DFT results

We ran r²SCAN on Si (Fd-3m) doped with 1.56 at.% substitutional Mn (7.7×10²⁰ cm⁻³) (periodically repeated neutral impurity with -43m point symmetry, at the pure host's r2SCAN lattice constants) (remark: not checked against measurements) and found that its mean Mn nearest-neighbour bond length is 2.415 Å, its off-site displacement of the manganese atom is 0.00 Å, its mag. moment/dopant is 3 μB, its mean undoped-host bond length at the substitution site is 2.357 Å and its calculated Eg(strained) − Eg(unstrained) for the dopant-induced lattice strain alone is 0.004 eV.